Calculated properties

| formula | symmetry | case | method | result |
|---|---|---|---|---|
| hafnium nitride | Fm-3m | at the lattice parameters of TiN | r2SCAN | mean distance to the nearest neighbour 2.120 Å; mean distance from the Hf site to its 6 nearest neighbours 2.120 Å |
| Ge2CO2 | I-4m2 | under biaxial strain of -2.4% in the (001) plane, other dimensions fixed | PBE+D3(BJ) | mean distance to the nearest neighbour 1.828 Å; shortest distance from O to its first shell of neighbours 1.805 Å; longest distance from O to its first shell of neighbours 1.805 Å |
| In2Ga3AsN4 | P1 | +2.4% [001] uniaxial strain, lateral dimensions fixed | PBEsol | mean distance to the nearest neighbour 2.063 Å; shortest distance from As to its first shell of neighbours 2.385 Å; longest distance from As to its first shell of neighbours 2.529 Å |
| barium iron niobate | Amm2 | under biaxial strain of -1.5% in the (001) plane, other dimensions fixed | PBE | mean distance to the nearest neighbour 2.149 Å; shortest distance from Fe to its first shell of neighbours 2.007 Å; longest distance from Fe to its first shell of neighbours 2.206 Å |
| manganese sulfide | R-3m | under biaxial strain of +3% in the (10-10) plane, other dimensions fixed | PBEsol | mean distance to the nearest neighbour 2.542 Å; shortest distance from S to its first shell of neighbours 2.542 Å; longest distance from S to its first shell of neighbours 2.580 Å |
| TiMoTe4 | - | 2D sheet | PBEsol | mean distance to the nearest neighbour 2.723 Å; height between the outermost atoms 3.718 Å; lattice constant a 3.372 Å; lattice constant b 6.282 Å; mean distance from the Ti site to its 6 nearest neighbours 2.748 Å |
| Tl9Sb2AsS9 | P3m1 | under biaxial strain of +3% in the (11-20) plane, other dimensions fixed | PBE | mean distance to the nearest neighbour 2.679 Å; shortest distance from As to its first shell of neighbours 2.288 Å; longest distance from As to its first shell of neighbours 2.293 Å |
| ZrTiSe4 | I-4m2 | under biaxial strain of +4.5% in the (001) plane, other dimensions fixed | LDA | mean distance to the nearest neighbour 2.548 Å; shortest distance from Zr to its first shell of neighbours 2.609 Å; longest distance from Zr to its first shell of neighbours 2.689 Å |
| GeSi2N4 | P21/m | +1.6% [010] uniaxial strain, lateral dimensions fixed | PBEsol | mean distance to the nearest neighbour 1.755 Å; shortest distance from N to its first shell of neighbours 1.735 Å; longest distance from N to its first shell of neighbours 1.856 Å |
| Y2InGaO6 | P-6m2 | at the lattice parameters of Sc2InGaO6 | PBE | mean distance to the nearest neighbour 2.029 Å; mean distance from the Y site to its 6 nearest neighbours 2.233 Å |
| Ge3SiO8 | P2/m | +1.6% [001] uniaxial strain, lateral dimensions fixed | PBE | mean distance to the nearest neighbour 1.860 Å; shortest distance from Ge to its first shell of neighbours 1.877 Å; longest distance from Ge to its first shell of neighbours 1.985 Å |
| NbWMo2S8 | P3m1 | under biaxial strain of +2.25% in the (0001) plane, other dimensions fixed | PBE+D3(BJ) | mean distance to the nearest neighbour 2.434 Å; shortest distance from S to its first shell of neighbours 2.424 Å; longest distance from S to its first shell of neighbours 2.457 Å |
| lanthanum lutetium oxide | P3m1 | +2.25% [0001]/[1-100] shear strain | PBE | mean distance to the nearest neighbour 2.273 Å; shortest distance from O to its first shell of neighbours 2.143 Å; longest distance from O to its first shell of neighbours 3.142 Å |
| rutile MgF2 | P42/mnm | -3.6% biaxial strain in the (001) plane, other dimensions held | PBEsol | mean distance to the nearest neighbour 1.919 Å; shortest distance from Mg to its first shell of neighbours 1.919 Å; longest distance from Mg to its first shell of neighbours 1.972 Å |
| Sr2ZrTiO6 | P4/mcc | under biaxial strain of +3% in the (001) plane, other dimensions fixed | PBEsol | mean distance to the nearest neighbour 2.147 Å; shortest distance from Sr to its first shell of neighbours 2.681 Å; longest distance from Sr to its first shell of neighbours 3.103 Å |
| HfSiO4 | P2 | +1.5% shear strain between [001] and [010] | PBEsol | mean distance to the nearest neighbour 1.709 Å; shortest distance from O to its first shell of neighbours 1.617 Å; longest distance from O to its first shell of neighbours 1.932 Å |
| HfTi3O8 | Cm | +2.25% [100]/[010] shear strain | PBEsol | mean distance to the nearest neighbour 1.873 Å; shortest distance from Ti to its first shell of neighbours 1.737 Å; longest distance from Ti to its first shell of neighbours 2.138 Å |
| Ti3Al3C5 | P63/mmc | under biaxial strain of +2% in the (0001) plane, other dimensions fixed | r2SCAN | mean distance to the nearest neighbour 2.083 Å; shortest distance from Al to its first shell of neighbours 1.892 Å; longest distance from Al to its first shell of neighbours 2.041 Å |
| Ag2PtO2 | R-3m | on the lattice of Ag2NiO2 | PBE | mean distance to the nearest neighbour 2.263 Å; mean distance from the Pt site to its 6 nearest neighbours 2.071 Å |
| Cd2SSe | P63mc | on the lattice of Hg2SSe | PBEsol | mean distance to the nearest neighbour 2.580 Å; mean distance from the Cd site to its 4 nearest neighbours 2.609 Å |
| mercuric iodide | - | 2D sheet, at the lattice parameters of CdI2 | PBE | mean distance to the nearest neighbour 3.059 Å; height between the outermost atoms 3.542 Å; mean distance from the Hg site to its 6 nearest neighbours 3.059 Å |
| ScAlN2 | Cm | at the lattice parameters of GaAlN2 | PBE | mean distance to the nearest neighbour 1.893 Å; mean distance from the Sc site to its 4 nearest neighbours 2.011 Å |
| Al2PAs | P3m1 | -2.4% [0001] uniaxial strain, lateral dimensions fixed | PBEsol | mean distance to the nearest neighbour 2.372 Å; shortest distance from As to its first shell of neighbours 2.417 Å; longest distance from As to its first shell of neighbours 2.430 Å |
| MgScSe2I | I-4m2 | +1.5% [001]/[100] shear strain | PBEsol | mean distance to the nearest neighbour 2.648 Å; shortest distance from I to its first shell of neighbours 3.008 Å; longest distance from I to its first shell of neighbours 3.018 Å |